Calculated properties

We ran PET-MAD-S 1.6 (machine-learned potential) on Ga4PBi3 (R3m) (remark: without LO-TO splitting) and found that its highest zone-center phonon is 330 cm⁻¹.
We ran r2SCAN+D3(BJ) on ordered In0.5Ga0.5I3 (C2) and found that its mean distance from the I site to its 2 nearest neighbours is 2.859 Å.
When ordered Ga0.75Al0.25As0.25Sb0.75 (P3m1) (-3% strain along [11-20], no Poisson relaxation) is calculated with DFT (r2SCAN), the lowest optical phonon at the zone centre (negative if imaginary) is 38.91 cm⁻¹.
We ran DFT (r2SCAN) on half-Heusler VCoGe and found that its bulk modulus is 195 GPa.
When ordered Sn0.5Si2.5As4 (Pm) is calculated with mTASK, the density of states within about 0.4 eV of the Fermi level is 0.112 states/eV per atom.
When Ga6AlAsSb6 (Imm2) is calculated with PET-MAD-S 1.6 (machine-learned potential), the volume is 28.0 Å³ per atom.
We ran hybrid DFT (HSE06) on the hafnium zirconium oxide Hf5ZrO3 (P31m) and found that its elastic constant C33 is 322.8 GPa, its elastic constant C44 is 123.5 GPa, its Poisson's ratio (Hill average) is 0.242, its longitudinal speed of sound in a polycrystal is 5.247 km/s, its transverse speed of sound in a polycrystal is 3.062 km/s and its elastic Debye temperature is 406.1 K.
We ran HISS on the tantalum molybdenum silicide TaMo2Si6 (C222) and found that its calculated band gap is 0.00 eV.
When ordered HgS0.5Te0.5 (P-4m2) (ε_biax = +1% in the (001) plane) is calculated with Stillinger-Weber (force field), the volume is 29.3 Å³ per atom.
When ordered InAs0.25P0.75 (Pm-3m) (-1% axial strain in the [110] direction) is calculated with hybrid DFT (HSE06) (remark: doubtful: the k-mesh, or the interpolation on it, may be too coarse), the density of states within about 0.2 eV of the Fermi level is 0.350 states/eV per atom.
When ordered Hf0.75Zr0.25Se1.25Te0.75 (P3m1) (fixed Hf3TiSe5Te3 cell) is calculated with hybrid DFT (HSE06), the density of states within about 0.4 eV of the Fermi level is 0.163 states/eV per atom.
When zinc-blende MgSe (F-43m) (+0.75% biaxial strain in the (111) plane) is calculated with PBEsol+D3(BJ), the volume is 25.5 Å³ per atom.
We ran mBEEF on Ni6Au3Zn2Cu (C2/m) and found that its density of states within about 0.4 eV of the Fermi level is 0.610 states/eV per atom, its spin polarisation near the Fermi level is -57.25 % and its largest spin moment on one atom is 0.720 μB.
When SiSe2O6 (P21/c) is calculated with DFT (r2SCAN) (remark: doubtful), the hole mass (harmonic mean over directions) is 3.145 m_e.
We ran PET-MAD-S 1.6 (machine-learned potential) on thallium arsenic selenide (R3m) and found that its lowest optical phonon at the zone centre (negative if imaginary) is 25.06 cm⁻¹.
When ordered In0.25Ga0.75Sb0.75As0.25 (Cm) is calculated with DFT (r2SCAN), the density of states within about 0.2 eV of the Fermi level is 0.018 states/eV per atom.
We ran DFT (r2SCAN) on Cu2GeS2Se (Imm2) (ε_biax = -0.5% in the (001) plane) and found that its lattice constant a is 3.811 Å, its lattice constant b is 11.21 Å, its lattice constant c is 5.410 Å, its density is 4.928 g/cm³, its mean distance to the nearest neighbour is 2.277 Å and its shortest distance from Ge to its first shell of neighbours is 2.222 Å.
When CaGeP2O8 (C2/m) is calculated with TPSSh, the calculated smallest direct gap is 5.716 eV.
When the platinum palladium selenide PtPdSe4 (P21/c) (ε_biax = +4.5% in the (001) plane) is calculated with M06-2X (remark: doubtful), the calculated smallest direct gap is 3.248 eV.
We ran r2SCAN+rVV10 on the Nb-Ni-Al compound NbNi2Al (P4/mmm) (fixed NbPd2Al cell) and found that its resistivity times mean free path, ρλ (in the basal plane) is 7.080 10⁻¹⁶ Ω m² and its resistivity times mean free path, ρλ (along c) is 12.22 10⁻¹⁶ Ω m².
We ran PET-OMat-S+D3(BJ) (machine-learned potential) on the strontium copper palladium chloride Sr2CuPdCl8 (Fmmm) (remark: not the ground state) and found that its shear modulus (Hill average) is 12.35 GPa, its Young's modulus (Hill average) is 33.47 GPa, its highest zone-centre vibration of the computed cell is 314.0 cm⁻¹, its energy of mixing from SrCuCl4 and SrPdCl4 in the I4/mcm structure is -1.311 meV/atom, its Poisson's ratio (Hill average) is 0.355 and its longitudinal speed of sound in a polycrystal is 3.960 km/s.
We ran DFT (LDA) on In4BAs2PSb2 (Cm) (ε_biax = -1.6% in the (001) plane) and found that its energy relative to the unstrained cell is 4.608 meV/atom and its mean in-plane stress, positive in tension is -1.815 GPa.
When the potassium barium antimonide KBaSb (P63/mmc) is calculated with DFT-PBEsol, the elastic constant C44 is 15.90 GPa, the Poisson's ratio (Hill average) is 0.255, the longitudinal speed of sound in a polycrystal is 3.101 km/s, the transverse speed of sound in a polycrystal is 1.778 km/s and the elastic Debye temperature is 175.8 K.
When Ba2TlVO6 (Fm-3m) is calculated with SCAN, the formation energy is -2.46 eV per atom.
We ran DFT-PBEsol on ordered Hf0.75Ti0.25RhP (P-43m) and found that its bulk modulus is 182 GPa.
We ran DFT-PBEsol on Ca2MgAsSb (Cmc21) and found that its volume is 27.1 Å³ per atom.
We ran DFT (r2SCAN) on RbCsMgBrCl3 (I4mm) (remark: without LO-TO splitting) and found that its highest zone-center phonon is 251 cm⁻¹.
When BaYAgS2Se (Cmcm) is calculated with r2SCAN+D3(BJ)-ATM, the hole mass (harmonic mean over directions) is 0.592 m_e.
We ran rVV10 on Sn2TeSe2S4 (C2) and found that its hole mass (harmonic mean over directions) is 0.573 m_e, its shear modulus (Hill average) is 16.59 GPa, its Young's modulus (Hill average) is 42.61 GPa, its highest zone-centre vibration of the computed cell is 285.5 cm⁻¹, its energy of mixing from Sn2TeS6 and Sn2TeSe6 in the P-31m structure is 3.237 meV/atom and its Poisson's ratio (Hill average) is 0.284.
When LiVTe2 (P63/mmc) (-1% biaxial strain in the (0001) plane) is calculated with MS2, the calculated band gap is 0.55 eV.
We ran DFT (r2SCAN) on Ba8SbP3 (Amm2) and found that its mean distance from P to its 9 nearest neighbours is 3.520 Å.
We ran DFT-PBEsol on AgGaCl3Br (P1) (+1% axial strain in the [100] direction) (remark: without LO-TO splitting) and found that its highest zone-center phonon is 353 cm⁻¹.